[EV93] GeAlSbSe in P3m1, trigonal: calculated smallest direct gap = 1.005 eV
[LDA] Ag3Sn4 in R-3m, rhombohedral: calculated band gap = 0.00 eV